Computed values

ordered Sn$_{0.3}$Ge$_{0.6}$Si$_{0.1}$ [Cm] by vdW-DF-cx -> calculated E$_{LUMO}$ − E$_{HOMO}$ 0.000 eV
ilmenite-type ZnGeO3 [R-3], Ag substituting for Zn, 1 in 8 by DFT-LDA -> net magnetic moment of the simulation cell (spin only) 1 μB, largest single-site spin moment (m$_{max}$) 0.400 μB